Computed values

Q: What does rev-vdW-DF2 give for the reaction Ti(N(CH3)2)3(Cp)* → Ti(N(CH3)2)2(Cp)* + N(CH3)2* on Si-terminated C54-TiSi2(111) precovered with 7.7 CH3 per nm² (1.82 nm² cell) (remark: this method missed its lab check on clean surfaces' barriers; the barrier may be too high, as the path starts above the reactants' lowest state; the surface itself rearranges; the layer rearranges into a higher form than its reference, and a lower one may exist; it binds differently on the clean surface)?
A: The change in transition-state energy from the clean surface, with both energies relative to the gas is 2.04 eV.

Task: estimate the HSE06 hybrid DFT result for an interfacial N dangling bond backed by three Ga, with H added, in Si3N4/GaN(1-100) (0.8 Å from interface 1 on the GaN side) (remark: one site in one model; shallow levels aren't counted; a lower structure may be missing).
Answer: thermodynamically stable charge state for all Fermi levels in the GaN gap 0.00 e

Q: What does r2SCAN meta-GGA give for a defect pair of a Zn-on-Ga substitution and a Si-on-Ga substitution in monoclinic Ga2O3 (charge 0, on the Ga site with 4 O at 1.84 to 1.87 Å, atom: O with 1 Si at 1.62 Å, 1 Ga at 1.97 Å and 1 Zn at 1.99 Å, 1.6 Å from the defect)?
A: The ground-state q_Bader(O) is -1.49 e and the Bader charge difference Δq of O (defective minus pristine crystal) is -0.19 e.

Task: estimate the rev-vdW-DF2 result for the decomposition of Si3H8* to SiH3SiHSiH3* + H* over silicon-terminated tetragonal WSi2(112) with preadsorbed oxygen (12.9 atoms/nm²) (in-plane cell area 1.24 nm²) (remark: this method missed its lab check on clean surfaces' barriers; the surface itself rearranges; it may split as it lands; may include a further rebuilding of the surface).
Answer: transition-state energy relative to the adsorbed reactant 1.19 eV

Task: estimate the PBEsol + non-self-consistent spin-orbit coupling on rescaled r2SCAN geometries result for a freestanding [100]-oriented nanowire, 0.45 nm in diameter, of ZrN (Fm-3m) (6 atoms/cell, cell formula Zr3N3, 300 K, I ∥ wire axis) (remark: not checked against measurements; run without spin, though it may be magnetic).
Answer: ballistic conductance 1.44 G₀, area-normalized ballistic conductance 0.720 ×10¹⁵ S/m², ballistic conductance per area normalized to the bulk value 0.684 and bulk-normalized conductivity (CRTA, same τ as bulk) 0.346

Q: What does rev-vdW-DF2 give for atomic N adsorbed on Al/Cu-terminated η2-CuAl(001) (axes b < c < a) (remark: this method missed its lab check)?
A: The formation energy referenced to gas-phase NH3 and H2 is 0.39 eV.

Task: estimate the PBEsol on r2SCAN geometries result for an Zr atom occupying an Ta site in amorphous Ni50Ta50 (average over sites) (remark: not checked against measurements; a learned potential made the glass; only 2 sites gave a value).
Answer: E_sub (vs. bulk Zr and bulk Ta) 0.15 eV

Q: What does DD-PBE0 on HSE06 geometries give for a defect pair of the Cu interstitial and a N-on-O substitution in corundum (Al2O3) (charge +3, spin 3/2, about C1 symmetry, nucleus: Al with 5 O at 1.78 to 2.03 Å, 1 N at 1.99 Å and 1 Cu at 2.28 Å, 1.99 Å from the atom with the most spin)?
A: The ²⁷Al quadrupolar coupling constant is -4.85 MHz and the net spin within the atom's Voronoi cell is -0.005 electrons.